Simulation summary

Calculations on Sn_Zn in B4 ZnO (charge +2, no free-carrier scattering, 1e20 defects/cm³, averaged over directions) with HSE06 (partly with r2SCAN force constants) + T-matrix and Boltzmann transport (remark: the same calculation in r2SCAN missed its lab check on dopants that give free carriers; the defect's scattering is probably a little low; the change in the bonds probably reaches beyond the atoms calculated) yield a lattice thermal conductivity at 200 K of 57.0 W/(m K), a lattice thermal conductivity at 400 K of 28.1 W/(m K) and a lattice thermal conductivity at 600 K of 18.2 W/(m K).